compound	case	theory	result
chalcopyrite MgGeP<sub>2</sub>	+2% biaxial strain in the (100) plane, other dimensions held	r²SCAN	ΔE vs. the undeformed cell 8.322 meV per atom; average in-plane stress (σ<sub>xx</sub> + σ<sub>yy</sub>)/2 (tensile > 0) 2.900 GPa
1T-VSe<sub>2</sub>	+2% uniaxial strain along [0001], other dimensions held	PBEsol+DMFT	largest local d moment surviving at long times in the paramagnet 0.627 μ_B; largest unscreened (instantaneous) d-shell local moment 1.930 μ_B; ratio of the quasiparticle effective mass to the band mass 1.618